{"compound": "In7AlSb8", "space_group": "F-43m", "system": "holes", "method": "r2SCAN + spin-orbit coupling", "remark": "The undoped crystal's own electrons and holes change the coefficient by 10 μV/K or more up to 10¹⁸ per cm³ at 300 K, up to 10¹⁹ at 600 K and up to 10¹⁹ at 900 K, and the second set's often at heavier doping and lower temperature too. Those values, of which some even have their sign reversed, hang on the gap, and on giving electrons and holes the same relaxation time. r2SCAN usually makes a gap too narrow. HSE06 gives these bands a gap of 0.38 eV", "maximum power factor divided by relaxation time at 300 K [×10¹⁰ W/(m K² s)]": 4.5, "maximum power factor divided by relaxation time at 600 K [×10¹⁰ W/(m K² s)]": 14, "maximum power factor divided by relaxation time at 900 K [×10¹⁰ W/(m K² s)]": 26}
{"compound": "MnCo2Al3", "space_group": "P4/mmm", "method": "DFT-r2SCAN", "percent change in lattice parameter a per 1% change in volume": 0.35, "linear strain along c (%) per 1% increase in volume": 0.29}
{"compound": "LiYW2O8", "space_group": "P2/c", "system": "electron transport", "method": "r2SCAN + spin-orbit coupling", "remark": "The electrons are so heavy that they may hop rather than move in bands, which the calculation assumes", "S at carrier concentration 1e+18 cm⁻³ and T = 300 K [uV/K]": -723, "S at carrier concentration 1e+19 cm⁻³ and T = 300 K [uV/K]": -525, "S at carrier concentration 1e+20 cm⁻³ and T = 300 K [uV/K]": -329, "S at carrier concentration 1e+21 cm⁻³ and T = 300 K [uV/K]": -148}
{"compound": "Na3BiO4", "space_group": "P2/c", "system": "at 300 K", "method": "DFT-r2SCAN", "median MFP of heat-carrying phonons [nm]": 22, "median v_g of heat-carrying phonons [km/s]": 2.7, "κ-weighted median phonon relaxation time [ps]": 8.2}